{"compound": "Y2Si3O9", "space_group": "#193", "method": "a search for surface states (r2SCAN)", "remark": "may differ on a face or cut of like energy", "calculated combined extension of occupied and unoccupied surface states into the gap [eV]": 0.64, "calculated extent of occupied surface states into the band gap [eV]": 0.64, "calculated in-gap extent of unoccupied surface states below the bulk CBM [eV]": 0.00}
{"compound": "Ta5SeS2", "space_group": "Pm", "method": "r2SCAN+D4", "cell volume per atom [Å3/atom]": 19.2}
{"compound": "VAs2O5", "space_group": "#15", "method": "r2SCAN+U", "modulus of rigidity [GPa]": 19, "modulus of elasticity [GPa]": 46}
{"compound": "Li3SiTe3", "space_group": "#162", "method": "r2SCAN+rVV10", "incompressibility [GPa]": 17}